Calculated properties

Compound; System; Functional; Remark; Result
reaction Ru(tmm)* → Ru* + tmm* on Al/Ru-terminated RuAl(110); tmm: trimethylenemethane; optB88-vdW//rev-vdW-DF2; the same calculation in rev-vdW-DF2 missed its lab check; activation energy (Ea) relative to the adsorbed reactant state 0.81 eV
the reaction Ni(CH3N(CH3)CH2C(CH3)O)(dmap)* → Ni(dmap)* + CH3N(CH3)CH2C(CH3)O* on Al-terminated Ni2Al3(10-11); dmap: 1-dimethylamino-2-propoxide; RPBE//rev-vdW-DF2; a bond is so stretched that an adsorbate may be little more than its pieces; activation energy (Ea) relative to the adsorbed reactant state 0.82 eV
reaction Sc(Me-amd)Cp2* → Sc(cyclo[CCHCHCHCH])(Me-amd)(Cp)* + H* on Al/Sc-terminated Al3Sc(111) precovered with 6.9 CH3 per nm²; 2.03 nm² cell, Me-amd: N,N'-dimethylacetamidinate; optB88-vdW//rev-vdW-DF2; the same calculation in rev-vdW-DF2 missed its lab check on clean surfaces' barriers; "activation energy (Ea) relative to the adsorbed reactant state 1.99 eV; saddle-point energy with respect to the gaseous reactant 1.06 eV"
the reaction SiH2Cl2* → SiHCl2* + H* on Si-terminated C54-TiSi2(111) precovered with 15.4 F per nm²; 1.36 nm² cell; RPBE//rev-vdW-DF2; "the surface itself rearranges; the layer rearranges into a lower form than its reference; the layer has a lower arrangement that the search missed; counts from the reactant's rearranged layer; may include a further rebuilding of the surface; the reactant is unbound in this method, so this means little"; activation energy (Ea) relative to the adsorbed reactant state 2.18 eV